- Mg2MnIr5B2 (space group P4/mbm): PBE largest on-site spin moment 2.920 Bohr magnetons